Calculated properties

formula	system	method	remark	energy of adsorption before the reaction step (negative if bound) [eV]	energy of reaction between the separated reactants and the separated products [eV]	reaction energy from the separated reactants to the adsorbed products, before desorption [eV]	desorption energy of the gaseous reaction product [eV]
Si(100)-(2×1), with one F on each dimer atom	etch step (*Si)2(*SiF)Si• + CCl4(g) → (*Si)2(*SiF)SiCl + CCl3(g) (the dangling bond taking Cl from CCl4), 1.18 nm² cell	HSE06-D3(BJ)//r²SCAN+rVV10 with a CCSD(T) cluster correction	not checked against measurements	-0.41	-1.21	-1.45	0.24